Simulation summary

When VO2(ClO2) (P1) is calculated with r2SCAN+rVV10, the volumetric mass density is 3.17 g/cm³, the E_compound − E_competing phases is 169 meV/atom and the cohesive energy E_c is 4.28 eV/atom.
Measurements on ScI3 (R-3) find a density of 4.65 g/cm³ and a cohesive energy of 3.23 eV per atom (heats of formation). We ran r2SCAN+rVV10 on ScI3 (R-3) and found that its volumetric mass density is 4.66 g/cm³ and its cohesive energy E_c is 3.58 eV/atom.
In the lab, LuB2 (P6/mmm) shows a density of 9.656 g/cm³ (X-ray density). We ran r²SCAN on AlB2-type lutetium diboride and found that its volumetric mass density is 9.72 g/cm³, its E_compound − E_competing phases is -158 meV/atom, its cohesive energy E_c is 6.30 eV/atom and its DOS at the Fermi level is 0.26 per eV per atom.
We ran r²SCAN on ScRh₆P₄ (P6̄m2) and found that its volumetric mass density is 8.58 g/cm³, its E_compound − E_competing phases is 54 meV/atom, its cohesive energy E_c is 5.51 eV/atom and its DOS at the Fermi level is 0.41 per eV per atom.
In experiments on Ag2F (hexagonal, P-3m1), the density is 8.6 g/cm³. When disilver fluoride (I4/mmm) is calculated with r2SCAN+rVV10, the volumetric mass density is 9.11 g/cm³, the cohesive energy E_c is 3.23 eV/atom and the DOS at the Fermi level is 0.117 per eV per atom.
We ran r²SCAN on LiCa₃Ag₂P₃ (Amm2) and found that its volumetric mass density is 4.09 g/cm³, its E_compound − E_competing phases is -7 meV/atom and its cohesive energy E_c is 3.63 eV/atom.
When Li₄Ag₂Te₃ (P3̄m1) is calculated with PBEsol, the volumetric mass density is 5.04 g/cm³.
When Zr₅Sn₄ (P6₃/mcm) is calculated with r²SCAN, the volumetric mass density is 7.69 g/cm³, the E_compound − E_competing phases is -38 meV/atom, the cohesive energy E_c is 5.26 eV/atom and the DOS at the Fermi level is 0.48 per eV per atom.